Simulation summary

With HSE06, we obtain for Mg_Hf point defect close to the interface of amorphous HfO2 on amorphous SiO2 (depth 0.2 Å in a-SiO2 from interface 2, CN(O) = 7, E_F at the a-HfO2 VBM, chemical potentials from hcp Mg and hcp Hf) (remark: one site in one model; not converged with the cell's size; a hybrid's energy for a metal is a doubtful reference; not checked against measurements) a formation energy, charge state -2 of 8.81 eV.
Calculations on a vacuum-separated ZrO2 (010) slab containing 6 cation planes and constructed from the nonpolar orthorhombic structure (space group Pbcn) (Miller indices referred to a 5.0 × 5.6 × 5.2 Å cell, 2 H2O adsorbed per 26 Å² surface cell on each side) with HSE06 on r2SCAN+rVV10 geometries (remark: this method missed its lab check; the Pbcn crystal isn't quite a minimum; it may have no barrier to the lower form; sensitive to the arrangement of H; only metastable; the k-mesh can miss a band edge) yield an IP (bulk VBM, average of both sides) of 7.04 eV.
With r²SCAN, we obtain for an O atom (bonded to 2 In and 1 Ga; 3.06 Å from the defect) at an O vacancy (charge 0; the missing O was bonded to 3 In and 1 Ga; nearest metals In at 1.7 Å, In at 2.0 Å, Ga at 2.4 Å, In at 2.7 Å and In at 3.6 Å) in amorphous indium-gallium oxide (3:1 In:Ga) (remark: not checked against measurements; a learned potential made the glass; with the core hole its sign may differ) a ΔE_B(O 1s, initial state) with respect to the pristine-film O average of 0.41 eV and an O 1s binding energy shift in the initial-state approximation, relative to the same atom without the defect of 0.02 eV.
Calculations on a substitutional scandium impurity at the indium site in bixbyite In2O3 (In site with C2 symmetry, charge state +2, free-carrier scattering neglected, defect concentration 1 × 10²⁰ cm⁻³) with r2SCAN + T-matrix and Boltzmann transport (remark: this method missed its lab check on dopants that give free carriers; the defect's scattering is probably a little low) yield an average phonon-defect scattering rate at 0.5 THz due to force-constant changes only of 0.042 ns⁻¹, an average phonon-defect scattering rate at 1 THz due to force-constant changes only of 0.63 ns⁻¹, an average phonon-defect scattering rate at 1.5 THz due to force-constant changes only of 3.1 ns⁻¹, an average phonon-defect scattering rate at 2 THz due to force-constant changes only of 12 ns⁻¹, an average phonon-defect scattering rate at 3 THz due to force-constant changes only of 69 ns⁻¹ and an average phonon-defect scattering rate at 4 THz due to force-constant changes only of 72 ns⁻¹.
With transition-state theory on HSE06-D3(BJ)//r2SCAN+rVV10, we obtain for the etch step *HfF + HF(g) → *HfF-F + H (on 1 O), where F is shared with Hf (HF splitting its H-F bond; once the site has reacted with 1 HF) on adsorbate-free amorphous HfO2 (cell area 1.19 nm²) (remark: not checked against measurements; one patch of a glass that a learned potential made) a log10 of the rate in s⁻¹ at which a free site reacts over the barrier with the gas at 1 Torr, 25 °C of 4.5, a log10 of the rate in s⁻¹ at which a free site reacts over the barrier with the gas at 1 Torr, 250 °C of 3.6, a log10 of the rate in s⁻¹ at which a free site reacts over the barrier with the gas at 1 Torr, 600 °C of 3.2, a log10 k_ads→TS (s⁻¹) at 25 °C, adsorbed state as reactant of 6.1, a log10 k_ads→TS (s⁻¹) at 250 °C, adsorbed state as reactant of 8.6 and a log10 k_ads→TS (s⁻¹) at 600 °C, adsorbed state as reactant of 9.9.
Calculations on m-WO3(001), initially bare, θ(HBr) = 3.7 nm⁻² (cell area 1.08 nm²) with r2SCAN+rVV10 (remark: from a provisional projection) yield a mean ICOHP for H-O pairs where the added H binds to 1 O of -8.49 eV and a mean H-O bond order (ICOBI) for added H bonded to 1 O of 0.66.
Calculations on the etch step CF4(g) → CF3 (on 3 Ni) + F (on 2 Ni) (CF4 breaking its C-F bond) on bare Ni(100) surface (cell area 0.96 nm²) with r2SCAN+rVV10 yield a QTAIM charge of the reacting Ni atom in the transition state of 0.23 e, a QTAIM charge of the reacting C atom in the transition state of 2.24 e and a QTAIM charge of the reacting F atom in the transition state of -0.66 e.
With r2SCAN+rVV10, we obtain for C2H6 on GaN(0001) with the top Ga atoms 75% NH2- and 25% NH3-covered (molecular adsorbate, areal density 0.95 nm⁻²) (remark: not checked against measurements; the slab has an unscreened polarization field) an adsorbate binding energy E_b (more negative = stronger binding) of -0.21 eV.
Calculations on F on N's site with added H near the interface of Al2O3 on GaN(0001) (distance from interface 1 6.2 Å, within GaN, (0001) Ga-face in contact with Al2O3) with r²SCAN (remark: one site in one model; not checked against measurements) yield a binding energy of H relative to a free H atom (positive if bound), charge state +1 before and after binding of 2.70 eV, a binding energy of H in the p-type limit (E_F at the GaN VBM, free-atom reference, positive if bound) of 1.92 eV, a H binding energy E_b (free-atom reference, positive if bound, E_F at GaN midgap) of 1.64 eV and an energy gain on capture of a neutral H atom from vacuum (Fermi level at the GaN conduction-band minimum, positive if exothermic) of 2.16 eV.
Calculations on a (111) slab of GaNi [Pm-3m] (Ga atom 2.26 Å below the topmost atom on the Ni-terminated side of a relaxed 16.6 Å thick (1×1) slab, other side Ga-terminated, cleaved between planes 0.83 Å apart) with r²SCAN yield an atomic displacement along the outward surface normal from the bulk-truncated position of -0.07 Å, a displacement parallel to the surface from the ideal bulk site of 0.00 Å, a Bader charge of 0.36 e and a minimum Ga-Ni distance of 2.262 Å.
Calculations on an O atom (bonded to 1 In and 2 Ga; 3.92 Å from the defect) at interstitial H (charge +1; as a hydroxyl; nearest metals Ga at 2.4 Å, In at 2.8 Å, Ga at 2.8 Å, In at 3.0 Å and Ga at 3.1 Å) in amorphous In-Ga oxide (In:Ga = 1:2) with LAK on r2SCAN geometries (remark: such values missed their lab check; a learned potential made the glass) yield a ¹⁷O NMR quadrupolar coupling parameter C_Q of 4.38 MHz.
Calculations on the band of the O-H stretch of OH bonded to three La (3 modes per cell) at the reacting site before the step O-H* + HfCl4 → O-HfCl3* + HCl on hydroxylated hexagonal La2O3(0001), with 10.0 OH per nm² (1.2 nm² cell) with rev-vdW-DF2 (remark: such values missed their lab check in r2SCAN+rVV10; one of several forms of this termination) yield an intensity-weighted mean harmonic frequency of 3689 cm-1.